Calculated properties

Ba3Sr4Ag intermetallic [No. 123] by r2SCAN meta-GGA → volume 52.4 Å³ per atom
Mn2Ni [I41/amd] by r2SCAN meta-GGA → volume 12.6 Å³ per atom